DFT results

Within r2SCAN+rVV10//rev-vdW-DF2, the reaction CH3C* + O* → CH2C* + OH* on Ir(111) (remark: the same calculation in rev-vdW-DF2 missed its lab check) is found to have a transition-state energy relative to the separately adsorbed reactants of 1.70 eV.